Computed values

* KAg2YCl6 in R-3: evGW@r²SCAN calculated smallest direct gap 6.519 eV